In experiments on unstrained ZrSiO4 (phase not stated), the band gap is 6.5 eV.
Task: estimate the LDA result for reidite (zirconium silicate) (biaxial ε_∥ = +2.4%, (001) plane).
Answer: computed energy gap 4.0 eV

Task: estimate the HSE06 result for Al2NP (Pmn21) (+1.5% biaxial strain in the (001) plane).
Answer: computed energy gap 1.1 eV

Q: What does r2SCAN+D4 give for La6SbPSe4 (#12) (lattice parameters set to La6AsPSe4 values)?
A: The computed energy gap is 0.0 eV.

Q: What does HSE06+D3(BJ) give for BiSbSe3 (#10)?
A: The computed energy gap is 0.5 eV.

Q: What does HSE06 give for TiNiP (#194)?
A: The computed energy gap is 0.0 eV.

Q: What does DD-PBE0 give for K2ZnSnTe4 (#121)?
A: The computed energy gap is 1.4 eV.

Task: estimate the DD-r2SCANH result for ZrSn2S3Se3 (P3m1) (+0.5% biaxial strain in the (0001) plane).
Answer: computed energy gap 1.5 eV

Task: estimate the HISS result for Ca3SeC3 (P-6m2).
Answer: computed energy gap 2.3 eV

Task: estimate the HSE06 result for Mg3GeTe4 (#121).
Answer: computed energy gap 1.6 eV

Task: estimate the r2SCAN+D3(BJ) result for Mg3ZnO4 (#47) (biaxial ε_∥ = -2.4%, (001) plane).
Answer: computed energy gap 3.9 eV

Q: What does CAM-B3LYP give for ScGe2NbO6 (#38)?
A: The computed energy gap is 7.1 eV.

Q: What does PBEsol give for Cu2OSe (#122)?
A: The computed energy gap is 0.0 eV.

Q: What does HSEsol give for InGaAl2P4 (Amm2)?
A: The computed energy gap is 2.0 eV.

Q: What does AM05 give for TiZnAl (#71)?
A: The computed energy gap is 0.0 eV.

Q: What does HSE06 give for Rh4Ni (Immm)?
A: The computed energy gap is 0.0 eV.

Q: What does HSE06 give for K2NaYI6 (#146)?
A: The computed energy gap is 4.5 eV.